Computed values

Q: What does r2SCAN+D3 give for amorphous As47S53 (remark: a learned potential made the glass)?
A: The formation energy is -0.0419 eV/atom.

Q: What does r2SCAN+D3 give for amorphous Se0.69Ge0.18As0.13 (remark: a learned potential made the glass)?
A: The formation energy is -0.110 eV/atom.

Q: What does DFT-r2SCAN give for amorphous silicon tantalum aluminum oxynitride (Ta/(Si+Ta+Al) = 0.34, Al/(Si+Ta+Al) = 0.05, N/(N+O) = 0.31) (remark: a learned potential made the glass)?
A: The formation energy is -2.256 eV/atom.

Q: What does DFT-r2SCAN give for amorphous Al0.66Y0.34Ox (remark: a learned potential made the glass)?
A: The formation energy is -3.374 eV/atom.